PET-MAD-S 1.6 (machine-learned potential) predicts that fluorite-type nickel disilicide (+1.5% uniaxial strain along [001]) has an energy relative to the unstrained cell of 1.603 meV/atom and a uniaxial stress, positive in tension of 2.638 GPa. revTPSS gives Na<sub>2</sub>HCl (space group No. 166) (+1% biaxial strain in the (0001) plane) an energy relative to the unstrained cell of 0.402 meV/atom and a mean in-plane stress, positive in tension of 0.485 GPa. PBE gives AlLaSi (space group No. 109) (-1% biaxial strain in the (001) plane) an energy relative to the unstrained cell of 1.947 meV/atom and a mean in-plane stress, positive in tension of -1.372 GPa. PBEsol predicts that NbSi<sub>7</sub>C<sub>8</sub> (space group No. 156) (+3% biaxial strain in the (0001) plane) has an energy relative to the unstrained cell of 31.17 meV/atom and a mean in-plane stress, positive in tension of 14.62 GPa. PBE predicts that ordered Al<sub>0.75</sub>Ga<sub>0.25</sub>Bi (space group No. 215) (-0.5% biaxial strain in the (001) plane) has an energy relative to the unstrained cell of 0.262 meV/atom and a mean in-plane stress, positive in tension of -0.275 GPa. r2SCAN predicts that Pd<sub>3</sub>Pt<sub>4</sub>CoSi<sub>8</sub> (space group No. 6) (+3.6% uniaxial strain along [100], other dimensions held) (remark: doubtful) has an energy relative to the unstrained cell of 15.21 meV/atom. PBE predicts that Ti<sub>3</sub>NbO<sub>8</sub> (space group No. 10) (-1% biaxial strain in the (010) plane) has an energy relative to the unstrained cell of 2.715 meV/atom and a mean in-plane stress, positive in tension of -3.556 GPa. SevenNet-0 (machine-learned potential) predicts that CuCo<sub>4</sub> (space group No. 8) (-1% uniaxial strain along [100]) has an energy relative to the unstrained cell of 0.562 meV/atom and a uniaxial stress, positive in tension of -1.637 GPa. PBE predicts that Zn<sub>5</sub>Ge (space group No. 155) (+2.25% biaxial strain in the (0001) plane) (remark: doubtful) has an energy relative to the unstrained cell of 6.153 meV/atom. PBEsol gives ordered InP<sub>0.25</sub>As<sub>0.75</sub> (space group No. 160) (+1.5% biaxial strain in the (0001) plane) an energy relative to the unstrained cell of 4.389 meV/atom and a mean in-plane stress, positive in tension of 1.690 GPa. PBE+D3(BJ) gives ordered W<sub>0.5</sub>Mo<sub>0.5</sub>S<sub>2</sub> (space group No. 187) (+4.5% biaxial strain in the (0001) plane) an energy relative to the unstrained cell of 58.06 meV/atom and a mean in-plane stress, positive in tension of 11.24 GPa. PET-MAD-S 1.6 (machine-learned potential) gives Cs2ZrF4Br2 (space group P4/mmm) (-1% uniaxial strain along [001]) (remark: doubtful: it relaxed to a cell whose proportions differ from the given one's by over 8%) an energy relative to the unstrained cell of 0.181 meV/atom and a uniaxial stress, positive in tension of -0.221 GPa.